r²SCAN gives a Zn atom (bonded to 5 O; to 6 O without the defect; 3.54 Å from the defect) at interstitial H (charge -1; as H on metal; nearest metals Zn at 1.6 Å, Ga at 2.4 Å, Ga at 2.6 Å, Zn at 3.3 Å and Zn at 3.4 Å) in non-crystalline InGaZnO₄ formed by cooling at 270 kelvin per picosecond (remark: such values missed their lab check; a learned potential made the glass; usually not the lowest form at this charge; includes a lasting rearrangement of the glass) a ⁶⁷Zn NQCC (C_Q) of 13.1 MHz and an electric field gradient asymmetry parameter of 0.65.